Computed values

Task: estimate the r2SCAN ΔSCF on r2SCAN+rVV10 geometries result for a surface W atom (bonded to 10 W, and to C of the adsorbate; level with the adsorbate-free surface's top heavy atom) beside reacted SiMe3(NHSiMe3) (split into C5H16NSi2 (on W) and CH3 (on W)) on clean (110) surface of tungsten (θ = 0.88 nm⁻²) (remark: its lab check passed, but had no case like this; other products may be lower).
Answer: W 4f7/2 XPS peak position on a Fermi-referenced binding-energy scale calibrated with one measured line 31.16 eV, binding energy offset of the tungsten 4f7/2 photoemission peak from the substrate's own peak -0.23 eV, W 4f7/2 XPS shift due to initial-state effects, measured from the substrate's own peak -0.13 eV and W 4f7/2 core-level shift from the substrate line (final-state part only) -0.10 eV